Calculated properties

| formula | space group | system | functional | remark | result | experiment |
|---|---|---|---|---|---|---|
| Ga$_{8}$As$_{5}$Sb$_{3}$ | Pmm2, orthorhombic | neutral Sb-site vacancy (V$_{Sb}$) (site 1 of 2), 32 atoms/cell | DFT (LDA) | - | calculated gap between filled and empty levels 0.000 eV | - |
| RbScHgBr$_{6}$ | P312, trigonal | (11-20) face, film 7.1 angstroms in thickness | r2SCAN+D3(BJ) | - | electron affinity 4.26 eV | - |
| BaZn$_{6}$Si$_{2}$ | P4/mmm, tetragonal | Cd incorporated on the Zn sublattice (Cd$_{Zn}$) (12-fold site), substitution level 1/24 | MACE-MPA-0 (machine-learned potential) | doubtful: it relaxed to a cell whose proportions differ from the given one's by over 8% | substitution energy 0.05 eV | - |
| SrScAgSSe2 | Cmcm | - | PET-OMat-S (machine-learned potential) | - | elastic Debye temperature 265.2 K | - |
| fluorite CaF$_{2}$ | - | O incorporated on the F sublattice (O$_{F}$), with 12.5% oxygen | rMS-RPBEl | - | net spin moment of the cell 1 μB; largest spin moment on one atom 0.705 μB | - |
| Ni$_{5}$Al$_{2}$Ge | C2/m, monoclinic | Zn incorporated on the Al sublattice (Zn$_{Al}$), substitution level 1/8 | DFT (LDA) | doubtful: it includes the strain energy of another functional's geometry | substitution energy 0.64 eV | - |
| orthorhombic V$_{2}$O$_{5}$ | Pmmn, orthorhombic | - | PBE0-1/3 | - | calculated widest gap near the Fermi level 5.011 eV; calculated gap between filled and empty levels 5.011 eV | band gap = 2.17 eV (n-type, bulk oxide) |
| Hf3RhCu2Al3 | P31m | - | mBEEF | - | density of states within about 0.4 eV of the Fermi level 0.630 states/eV per atom | - |